Simulation summary

Formula	Symmetry	Case	Method	Remark	⁹³Nb quadrupolar coupling constant (C_Q) [MHz]
monoclinic HfO2	P21/c	Mg on Hf's site next to Nb on Hf's site, charge -2, spin 1/2, about C1 symmetry, nucleus: Nb with 7 O at 1.92 to 2.31 Å, part of the defect and with the most spin	DD-PBE0 on HSE06 geometries	not checked against measurements	123